DFT results

Compound	Symmetry	Theory	Result
Sc₃Ru₃SiP₂	P6̄2m, #189	DFT-r2SCAN	principal EFG component Vzz at the Sc site -1.91 ×10²¹ V/m²; asymmetry parameter of the electric field gradient at Sc 0.54; magnitude of CQ(Sc) 10.1 MHz; highest-frequency Sc NQR line 2.11 MHz; principal EFG component Vzz at the Ru site 3.26 ×10²¹ V/m²; asymmetry parameter of the electric field gradient at Ru 0.19
C₁₂H₃₂Cl₂MgN₄O₆	P1̄, #2	r²SCAN + spin-orbit coupling	r2SCAN Eg w/ SOC 4.82 eV
C₉H₁₀O₄	P1, #1	r²SCAN+rVV10	number of electrons in occupied 2p states per C atom 2.7; mean energy of the filled carbon 2p states measured from the valence band edge -5.22 eV; number of electrons in occupied 1s states per H atom 0.6; mean energy of the filled hydrogen 1s states measured from the valence band edge -6.02 eV; number of electrons in occupied 2p states per O atom 4.6; mean energy of the filled oxygen 2p states measured from the valence band edge -4.48 eV
B33 ZrNi	Cmcm	DFT-r2SCAN	real relative permittivity (n² − k²) at 633 nm 0.18; dielectric loss factor ε″ at 633 nm wavelength 21